First-principles data

According to r2SCAN, an In atom (bonded to 5 O; 3.96 Å from the defect) at an O vacancy holding two H (charge +2; as one H on metal and a hydroxyl; the missing O was bonded to 2 In and 2 Zn; nearest metals In at 1.9 Å, In at 2.1 Å, Zn at 2.4 Å, Zn at 3.1 Å and Ga at 3.6 Å) in amorphous InGaZnO4 of low density (5.53 g/cm³) (remark: such values missed their lab check, which had only other elements; a learned potential made the glass) has a quadrupole coupling C_Q of ¹¹⁵In of 300 MHz and a field-gradient asymmetry η of 0.45.